Computed values

| compound | case | functional | remark | oxygen-17 quadrupolar coupling C_Q [MHz] |
|---|---|---|---|---|
| low-density a-InGaZnO4 model with ρ = 4.75 g·cm⁻³ | O atom (bonded to 1 In and 2 Ga at 1.85 to 2.15 Å), defect-free, melt-quenched sample 5 | r²SCAN with semicore states | such values missed their lab check; a learned potential made the glass | 5.32 |